Simulation summary

majindeite (Mg2Mo3O8) was studied in r2SCAN+U, where its shortest Mo–O bond length equals 1.95 Å and its shortest Mg–O bond length equals 1.96 Å.